cubic indium oxide, Ca_In center, charge +1, spin 1, on the In site with 6 O at a mean 2.18 Å, about Ci symmetry, nucleus: O with 2 In at 2.15 to 2.23 Å and 1 Ca at 2.37 Å, with the most spin, mean of 2 alike
functional: DFT-HSE06
remark: a lower, rearranged state exists
¹⁷O principal hyperfine coupling constant (smallest in magnitude): 36.5 MHz
oxygen-17 hyperfine interaction tensor eigenvalue with the middle absolute value: 37.5 MHz
largest-magnitude principal value of the ¹⁷O hyperfine tensor: -134 MHz
A_iso^core(¹⁷O): 48.9 MHz

PtF₅ adsorbed on Si-terminated PtSi(011) (axes b < a < c)
functional: rev-vdW-DF2
remark: this method missed its lab check on binding energies; some starts fell apart, so it may be short-lived
harmonic Gibbs free energy of adsorption at 10 Pa and 200 °C: -5.06 eV
harmonic Gibbs free energy of adsorption at 10 Pa and 300 °C: -4.79 eV
harmonic Gibbs free energy of adsorption at 10 Pa and 400 °C: -4.53 eV

sulfur interstitial in the subsurface region of Rh(111), 1.8 S atoms/nm², lowest-energy site 2.15–4.3 Å below the surface
functional: rev-vdW-DF2
remark: this method missed its lab check on pure metals
absorption energy E_abs (S from gaseous H₂S minus H₂, negative values exothermic): 2.05 eV
energy relative to adsorbed S: 4.48 eV

freestanding rutile-type TiO₂ (P42/mnm) nanosheet with (001) faces and a thickness of 10 cation layers, (2×2) surface cell, 4 × (O → NH) substitution per face per 84 Å²
functional: r2SCAN+rVV10
remark: not checked against measurements
mean interplanar spacing of cation planes 1 and 2 over both film surfaces, indexed from each surface inwards: 1.152 Å
mean interplanar spacing of cation planes 2 and 3 over both film surfaces, indexed from each surface inwards: 1.643 Å
mean interplanar spacing of cation planes 3 and 4 over both film surfaces, indexed from each surface inwards: 1.378 Å
mean interplanar spacing of cation planes 4 and 5 over both film surfaces, indexed from each surface inwards: 1.579 Å
mean interplanar spacing of cation planes 5 and 6 over both film surfaces, indexed from each surface inwards: 1.400 Å